Relaxed structures from a DFT study of interstitial Na at the C core of the 30° Shockley partial in SiC (F-43m)

They can include metastable forms and reference structures, such as a clean host or a free molecule. Learned potentials proposed many of the starting structures, and made any amorphous part.

The defect in the dipole's cell (C288NaSi288, charge +3), relaxed in r2SCAN:
577
Lattice="16.4965 -15.1155 0.7512 15.6266 15.1155 -0.6638 0 0 12.3218" pbc="T T T"
C 9.607 7.228 -0.269
Si 20.336 5.352 -0.16
C 20.321 7.227 -0.172
Si 11.403 7.853 -0.192
Si 22.09 7.857 -0.231
C 11.417 9.754 -0.179
Si 13.282 2.828 -0.083
Si 18.613 2.834 -0.066
C 13.225 4.712 -0.138
C 18.573 4.715 -0.118
Si 15.005 5.339 -0.118
C 14.986 7.225 -0.134
Si 16.765 7.85 -0.129
C 16.768 9.737 -0.11
Si 13.216 10.37 -0.118
Si 18.544 10.359 -0.128
C 18.563 12.246 -0.08
C 13.258 12.266 -0.058
Si 16.942 0.312 0.045
C 16.857 2.197 -0.044
Si 15.061 12.897 -0.034
Si 15.271 -2.205 0.145
C 15.184 -0.32 0.061
Si 11.711 0.304 0.073
C 13.505 -2.836 0.172
Si 20.625 -2.198 0.199
C 10.025 -0.372 0.192
C 22.517 -5.339 0.325
C 24.315 -2.769 0.348
Si 10.007 -2.264 0.25
C 6.464 -5.394 0.448
Si 8.257 -4.829 0.372
Si 24.31 -4.699 0.397
C 8.289 -3.007 0.387
Si 4.697 -2.241 0.547
Si 26.141 -2.184 0.636
C 4.725 -0.344 0.661
Si 3.036 0.32 0.735
C 31.666 -0.321 0.82
C 26.28 -0.28 0.91
Si 29.918 0.324 0.873
C 3.234 2.209 0.905
Si 5.053 2.827 0.974
Si 26.521 2.909 1.133
C 5.096 4.715 1.057
C 26.544 4.771 1.163
Si 6.902 5.319 1.193
Si 8.707 7.866 1.245
C 7.374 -0.506 1.271
C 8.789 2.14 1.324
C 24.748 2.352 1.261
C 10.526 4.7 1.333
Si 22.989 5.395 1.293
C 22.985 7.256 1.293
Si 10.572 2.81 1.393
Si 21.259 2.855 1.422
C 15.905 4.712 1.432
C 21.235 4.732 1.372
Si 12.315 5.334 1.384
Si 17.676 5.341 1.422
C 12.302 7.226 1.362
C 17.657 7.224 1.407
Si 14.091 7.851 1.402
Si 19.43 7.851 1.379
C 14.101 9.743 1.422
C 19.429 9.731 1.394
Si 15.888 10.368 1.439
C 23.086 -0.311 1.531
C 14.188 2.195 1.482
C 19.515 2.205 1.482
Si 15.955 2.827 1.484
C 15.925 12.26 1.494
Si 17.711 12.893 1.485
C 12.552 -0.327 1.643
C 17.848 -0.32 1.603
Si 9.008 0.268 1.614
Si 14.301 0.311 1.601
Si 19.592 0.321 1.579
Si 24.717 0.535 1.586
C 14.395 -12.9 1.677
Si 16.185 -12.269 1.66
C 16.228 -10.381 1.724
Si 18.016 -9.753 1.739
Si 16.222 -4.72 1.743
C 16.176 -2.835 1.697
Si 12.624 -2.213 1.718
Si 17.942 -2.206 1.697
Si 12.693 -9.73 1.774
C 12.691 -7.854 1.794
C 18.03 -7.864 1.765
Si 14.467 -7.229 1.764
Si 19.818 -7.241 1.802
C 14.448 -5.347 1.755
C 19.81 -5.348 1.787
Si 10.895 -4.74 1.821
Si 21.594 -4.72 1.837
C 10.868 -2.859 1.794
C 21.556 -2.826 1.777
Si 23.329 -2.171 1.806
C 23.414 -7.888 1.923
Si 9.139 -7.249 1.896
C 9.13 -5.386 1.911
Si 7.359 -2.309 1.856
C 25.218 -5.334 1.968
Si 5.574 -4.769 2.005
C 5.588 -2.897 2.032
Si 27.022 -4.731 2.103
Si 5.793 0.275 2.115
C 27.059 -2.829 2.168
Si 28.88 -2.218 2.243
C 2.178 -0.327 2.261
Si 0.433 0.317 2.308
C 29.02 -0.32 2.387
Si 27.3 0.336 2.474
C 5.987 2.153 2.5
C 27.376 2.23 2.631
Si 25.663 5.393 2.728
Si 7.815 2.746 2.782
Si 23.885 2.959 2.832
C 7.812 4.662 2.768
C 23.878 4.803 2.817
Si 9.607 5.318 2.845
C 9.607 7.226 2.81
C 13.22 4.707 2.942
Si 20.339 5.355 2.92
C 14.985 7.225 2.946
C 20.324 7.231 2.909
Si 11.402 7.85 2.888
Si 22.093 7.866 2.851
C 11.417 9.75 2.902
C 11.487 2.181 2.974
C 16.861 2.198 3.038
C 22.166 2.228 2.959
Si 13.271 2.82 2.999
Si 18.617 2.835 3.015
C 18.576 4.716 2.963
Si 15.002 5.337 2.963
Si 16.766 7.852 2.951
C 16.773 9.741 2.969
Si 13.213 10.368 2.963
Si 18.553 10.365 2.951
C 13.254 12.263 3.027
C 18.592 12.258 2.997
Si 15.052 12.895 3.048
C 15.207 -0.321 3.147
C 20.495 -0.311 3.147
Si 11.6 0.302 3.148
Si 16.955 0.313 3.13
Si 22.22 0.34 3.075
C 17.055 -12.904 3.188
Si 13.533 -12.257 3.239
Si 18.852 -12.273 3.203
Si 15.281 -2.206 3.228
C 9.802 -0.348 3.235
C 13.567 -10.372 3.296
C 18.903 -10.384 3.279
Si 20.698 -9.762 3.337
Si 15.349 -9.744 3.275
C 15.355 -7.859 3.3
Si 11.807 -7.233 3.348
Si 17.136 -7.233 3.302
C 11.791 -5.359 3.344
C 17.122 -5.346 3.292
Si 13.559 -4.723 3.298
Si 18.901 -4.721 3.31
C 13.521 -2.842 3.256
C 18.858 -2.833 3.26
Si 9.953 -2.225 3.322
Si 20.628 -2.2 3.279
C 10.035 -7.866 3.407
C 20.72 -7.865 3.356
Si 22.514 -7.243 3.434
C 22.521 -5.332 3.404
C 24.33 -2.749 3.419
C 6.457 -5.377 3.53
Si 8.221 -4.743 3.451
Si 24.315 -4.688 3.471
C 8.185 -2.825 3.452
Si 4.758 -2.248 3.613
Si 26.177 -2.194 3.71
C 4.935 -0.353 3.695
Si 3.131 0.304 3.791
C 31.647 -0.324 3.907
C 26.423 -0.316 4.008
Si 29.912 0.322 3.958
Si 24.783 0.533 3.971
C 3.255 2.197 3.978
Si 5.066 2.813 4.039
C 5.101 4.709 4.129
Si 26.546 2.915 4.208
C 26.554 4.775 4.245
C 24.788 2.347 4.345
Si 6.903 5.317 4.266
Si 8.706 7.866 4.322
C 8.752 2.124 4.416
C 10.517 4.691 4.414
Si 22.991 5.396 4.374
C 12.299 7.222 4.443
C 22.985 7.256 4.376
Si 10.556 2.796 4.475
Si 21.263 2.858 4.495
C 15.904 4.711 4.512
C 21.236 4.733 4.453
Si 12.311 5.329 4.464
Si 17.675 5.341 4.501
C 17.656 7.223 4.488
Si 14.089 7.848 4.482
Si 19.428 7.849 4.459
C 14.1 9.741 4.502
C 19.425 9.727 4.478
Si 15.887 10.366 4.518
C 23.217 -0.27 4.647
C 14.187 2.195 4.559
C 19.519 2.206 4.564
Si 15.955 2.827 4.562
C 15.924 12.258 4.57
Si 17.708 12.892 4.554
Si 16.181 -12.265 4.74
C 12.543 -0.329 4.679
C 17.856 -0.318 4.693
Si 14.294 0.31 4.658
Si 19.602 0.324 4.666
C 14.394 -12.9 4.757
C 16.228 -10.378 4.805
Si 18.015 -9.748 4.818
C 18.032 -7.859 4.845
Si 14.47 -7.227 4.847
C 14.45 -5.345 4.84
Si 16.224 -4.718 4.826
C 10.864 -2.861 4.841
C 16.18 -2.833 4.783
Si 12.619 -2.214 4.781
Si 17.947 -2.204 4.781
Si 8.931 0.262 4.819
Si 12.7 -9.726 4.854
C 12.695 -7.851 4.879
Si 19.82 -7.235 4.882
C 19.816 -5.34 4.867
Si 10.895 -4.74 4.884
Si 21.603 -4.711 4.916
C 21.579 -2.81 4.856
Si 23.364 -2.156 4.887
C 23.414 -7.888 5
Si 9.139 -7.25 4.954
C 9.13 -5.388 4.951
C 25.217 -5.333 5.047
Si 5.57 -4.775 5.094
C 5.574 -2.906 5.138
Si 7.335 -2.303 5.083
Si 27.023 -4.739 5.185
C 27.062 -2.841 5.256
Si 28.882 -2.217 5.33
C 2.175 -0.326 5.298
Si 5.714 0.29 5.326
Si 0.432 0.317 5.364
C 29.021 -0.319 5.489
Si 27.299 0.345 5.536
C 5.952 2.175 5.595
C 7.335 -0.493 5.667
C 27.39 2.231 5.712
C 7.805 4.672 5.848
Si 25.664 5.399 5.804
Si 7.794 2.764 5.863
Si 23.893 2.928 5.883
C 23.889 4.78 5.897
Si 9.605 5.32 5.924
C 9.606 7.227 5.89
Si 22.09 7.856 5.932
C 22.17 2.239 6.038
C 13.223 4.711 6.022
C 18.574 4.714 6.044
Si 15.003 5.338 6.042
Si 20.336 5.352 5.999
C 14.984 7.224 6.027
C 20.321 7.226 5.989
Si 11.403 7.849 5.97
Si 16.763 7.849 6.031
C 11.418 9.748 5.986
Si 13.216 10.367 6.045
Si 18.54 10.357 6.03
Si 22.263 0.372 6.131
C 11.502 2.184 6.05
C 16.858 2.197 6.118
Si 13.277 2.826 6.076
Si 18.615 2.834 6.094
C 16.765 9.735 6.05
C 18.556 12.243 6.076
C 13.259 12.263 6.111
Si 15.061 12.895 6.131
C 15.185 -0.319 6.225
C 20.539 -0.306 6.228
Si 11.679 0.302 6.208
Si 16.945 0.313 6.21
C 17.056 -12.904 6.264
Si 13.542 -12.256 6.32
Si 18.854 -12.272 6.275
C 13.506 -2.834 6.335
C 18.87 -2.827 6.341
Si 15.272 -2.204 6.308
C 9.983 -0.368 6.269
C 13.571 -10.372 6.377
C 18.904 -10.383 6.353
Si 20.699 -9.763 6.41
Si 15.352 -9.743 6.356
C 15.358 -7.858 6.382
C 20.72 -7.867 6.435
Si 11.803 -7.226 6.429
Si 17.139 -7.231 6.383
C 11.779 -5.348 6.426
C 17.127 -5.344 6.373
Si 13.552 -4.718 6.379
Si 18.907 -4.718 6.391
Si 9.996 -2.258 6.388
Si 20.644 -2.198 6.358
C 10.026 -7.85 6.489
Si 22.514 -7.247 6.513
C 22.52 -5.335 6.485
Si 8.255 -4.828 6.518
C 8.28 -3.006 6.496
C 24.324 -2.762 6.504
C 6.463 -5.396 6.609
Si 24.312 -4.697 6.552
Si 4.688 -2.25 6.684
C 4.687 -0.349 6.746
Si 26.155 -2.211 6.777
Si 3.009 0.321 6.873
C 26.324 -0.303 7.022
C 31.671 -0.322 6.993
Si 29.924 0.322 7.037
C 3.229 2.209 7.064
Si 5.047 2.839 7.115
C 5.094 4.72 7.214
Si 26.556 2.912 7.274
C 26.549 4.768 7.32
Si 6.901 5.318 7.349
C 7.347 -0.497 7.364
Si 24.767 0.517 7.357
C 24.782 2.31 7.421
Si 8.706 7.864 7.404
C 8.788 2.151 7.472
Si 10.575 2.816 7.548
C 10.526 4.703 7.492
C 21.237 4.732 7.533
Si 12.316 5.335 7.545
Si 22.994 5.387 7.452
C 12.302 7.227 7.525
C 22.986 7.25 7.458
Si 19.427 7.849 7.539
C 14.184 2.196 7.641
C 19.52 2.205 7.641
Si 15.953 2.828 7.643
Si 21.259 2.86 7.576
C 15.904 4.711 7.592
Si 17.674 5.341 7.582
C 17.655 7.223 7.567
Si 14.091 7.85 7.564
C 14.101 9.742 7.585
C 19.424 9.729 7.554
Si 15.888 10.367 7.601
Si 17.713 12.891 7.646
Si 9.021 0.289 7.689
Si 19.611 0.325 7.742
C 15.927 12.259 7.658
C 14.399 -12.901 7.841
Si 16.187 -12.268 7.822
C 12.529 -0.324 7.789
C 17.862 -0.317 7.764
C 23.21 -0.284 7.771
Si 14.287 0.312 7.754
C 16.231 -10.38 7.886
Si 18.018 -9.752 7.9
Si 12.7 -9.728 7.932
C 18.033 -7.862 7.926
Si 14.47 -7.227 7.925
C 14.449 -5.345 7.917
C 19.816 -5.343 7.948
Si 16.224 -4.718 7.904
C 10.853 -2.848 7.948
C 16.181 -2.832 7.859
C 21.578 -2.814 7.94
Si 7.344 -2.349 7.942
Si 12.614 -2.208 7.874
Si 17.949 -2.203 7.858
C 12.692 -7.853 7.956
Si 19.82 -7.238 7.964
Si 10.889 -4.733 7.979
Si 21.602 -4.717 7.998
Si 23.363 -2.188 7.983
C 23.414 -7.889 8.083
Si 9.137 -7.245 8.055
C 9.123 -5.376 8.068
C 25.215 -5.335 8.129
Si 5.567 -4.773 8.161
C 5.577 -2.897 8.179
Si 5.666 0.319 8.154
Si 27.02 -4.736 8.264
C 27.052 -2.828 8.329
Si 28.873 -2.22 8.406
C 2.182 -0.327 8.423
Si 0.434 0.316 8.474
C 28.989 -0.318 8.552
Si 27.276 0.364 8.621
C 5.976 2.157 8.649
C 27.378 2.239 8.793
Si 7.82 2.752 8.932
C 7.812 4.66 8.931
Si 25.667 5.388 8.885
Si 23.872 2.923 8.987
C 23.89 4.769 8.975
Si 9.61 5.319 9.005
C 9.606 7.226 8.972
Si 22.092 7.867 9.01
C 11.488 2.188 9.133
C 22.158 2.233 9.12
C 13.221 4.709 9.103
C 18.574 4.717 9.122
Si 15.003 5.338 9.123
Si 20.337 5.355 9.08
C 14.986 7.225 9.108
C 20.322 7.232 9.069
Si 11.402 7.852 9.051
Si 16.766 7.851 9.112
C 16.774 9.741 9.131
C 11.414 9.754 9.066
Si 13.213 10.369 9.125
Si 18.554 10.364 9.112
C 16.859 2.198 9.195
Si 13.273 2.823 9.158
Si 18.614 2.836 9.173
C 13.25 12.266 9.189
C 18.597 12.258 9.158
Si 15.052 12.895 9.211
C 15.198 -0.32 9.299
C 20.522 -0.31 9.309
Si 11.599 0.309 9.303
Si 16.95 0.314 9.285
Si 22.237 0.369 9.252
C 17.055 -12.905 9.352
Si 13.542 -12.253 9.401
Si 18.852 -12.273 9.365
C 18.903 -10.385 9.44
Si 15.351 -9.743 9.437
C 13.513 -2.839 9.413
C 18.865 -2.83 9.421
Si 15.276 -2.205 9.385
Si 20.637 -2.202 9.442
C 9.797 -0.326 9.405
C 13.567 -10.371 9.457
Si 20.697 -9.762 9.498
C 15.356 -7.858 9.461
C 20.719 -7.867 9.518
Si 11.805 -7.232 9.508
Si 17.138 -7.233 9.463
C 11.786 -5.355 9.503
C 17.124 -5.345 9.453
Si 13.555 -4.722 9.458
Si 18.904 -4.721 9.472
Si 9.95 -2.216 9.483
C 10.032 -7.868 9.567
Si 22.512 -7.248 9.596
C 22.518 -5.338 9.567
Si 8.213 -4.734 9.61
Si 24.31 -4.704 9.637
C 8.165 -2.799 9.607
C 24.317 -2.77 9.592
Na 7.377 -0.365 9.629
C 6.452 -5.372 9.69
Si 4.76 -2.248 9.773
C 4.947 -0.341 9.846
Si 26.145 -2.211 9.862
Si 3.134 0.304 9.958
C 26.294 -0.297 10.099
C 31.638 -0.323 10.072
Si 29.896 0.326 10.121
C 3.256 2.196 10.141
Si 5.063 2.813 10.203
C 5.102 4.707 10.29
Si 26.547 2.913 10.369
C 26.546 4.768 10.406
Si 6.903 5.315 10.431
Si 24.75 0.519 10.523
C 24.771 2.313 10.514
Si 22.99 5.389 10.533
C 22.985 7.252 10.53
Si 8.706 7.864 10.486
C 8.766 2.132 10.596
Si 10.571 2.81 10.638
C 10.521 4.698 10.577
C 21.233 4.732 10.612
Si 12.315 5.333 10.626
C 12.301 7.226 10.604
C 17.656 7.223 10.648
Si 19.428 7.849 10.621
Si 14.091 7.851 10.643
C 19.425 9.728 10.639
C 14.187 2.195 10.719
C 19.511 2.205 10.72
Si 15.955 2.827 10.722
Si 21.251 2.859 10.665
C 15.905 4.711 10.672
Si 17.675 5.341 10.662
C 14.102 9.743 10.663
Si 15.89 10.368 10.679
C 15.929 12.26 10.731
Si 17.717 12.893 10.719
C 12.539 -0.326 10.841
C 17.846 -0.319 10.841
C 23.183 -0.288 10.845
Si 14.293 0.31 10.816
Si 19.59 0.322 10.824
C 14.389 -12.9 10.922
Si 16.181 -12.267 10.904
C 16.176 -2.834 10.939
Si 12.616 -2.212 10.942
Si 17.943 -2.205 10.938
C 16.227 -10.38 10.967
Si 18.015 -9.75 10.981
Si 12.697 -9.729 11.016
C 12.691 -7.854 11.038
C 18.03 -7.862 11.007
Si 14.468 -7.228 11.007
Si 19.818 -7.239 11.045
C 14.447 -5.346 10.999
C 19.813 -5.344 11.029
Si 10.891 -4.738 11.046
Si 16.222 -4.72 10.986
C 10.855 -2.855 11.005
C 21.571 -2.817 11.023
Si 9.136 -7.248 11.114
C 9.124 -5.38 11.112
Si 21.599 -4.719 11.081
Si 23.354 -2.186 11.071
Si 9.068 0.316 11.11
C 23.414 -7.891 11.162
C 25.215 -5.336 11.211
Si 5.567 -4.775 11.258
Si 27.017 -4.73 11.348
C 5.572 -2.901 11.31
Si 7.339 -2.34 11.318
C 27.044 -2.818 11.415
Si 28.867 -2.216 11.489
C 2.194 -0.325 11.47
Si 0.44 0.317 11.527
C 28.972 -0.315 11.638
Si 5.704 0.309 11.569
Si 27.248 0.365 11.748
C 5.956 2.184 11.762
C 7.361 -0.485 11.896
C 27.371 2.24 11.88
Si 7.799 2.768 12.044
C 7.807 4.673 12.014
Si 25.657 5.396 11.97
Si 23.864 2.93 12.084
C 23.879 4.783 12.051
Si 9.607 5.322 12.089
C 11.508 2.185 12.216
C 22.148 2.227 12.196
Si 22.215 0.35 12.333
C 17.058 -12.905 12.425
Si 18.856 -12.274 12.441
C 20.49 -0.309 12.373
Si 13.533 -12.255 12.485
C 13.565 -10.373 12.539
C 18.904 -10.386 12.515
Si 15.349 -9.745 12.518
C 15.355 -7.86 12.542
Si 17.136 -7.234 12.544
C 17.122 -5.347 12.533
Si 13.551 -4.72 12.538
C 18.857 -2.833 12.5
Si 20.7 -9.768 12.575
C 10.023 -7.852 12.647
C 20.72 -7.871 12.597
Si 11.8 -7.229 12.589
C 11.778 -5.35 12.584
Si 18.901 -4.722 12.552
Si 22.513 -7.249 12.676
